Calculated properties

[r²SCAN+SOC] BiInS2 (C2/m) (remark: The undoped crystal's own electrons and holes change the coefficient by 10 μV/K or more up to 10²⁰ per cm³ at 300 K, up to 10²⁰ at 600 K and up to 10²⁰ at 900 K, and the second set's often at heavier doping and lower temperature too. Those values hang on the overlap, and on giving electrons and holes the same relaxation time. r2SCAN can close a real gap. HSE06 gives these bands no gap): S (undoped, 300 K) = 15 μV/K, S (undoped, 600 K) = 20 μV/K, S (undoped, 900 K) = 13 μV/K